formula & functional & remark & energy required to break the bond at T = 0 K [eV] \\
\hline
unimolecular decomposition of POBr$_2$(g) to PBr$_2$(g) and O(g) & B2GP-PLYP-D3(BJ)//ωB97X-D3(BJ) & not checked against measurements & 4.80 \\